According to r2SCAN+rVV10, PbReO4Cl (Cm) has a density ρ of 6.67 g/cm^3, a formation energy ΔEcp relative to the most competing phases of 44 meV/atom and a cohesive energy Ec of 5.06 eV atom⁻¹.

At the r2SCAN meta-GGA level, NaCaSbO4 (Pmc21) shows a volume per atom of 12.7 A^3/atom.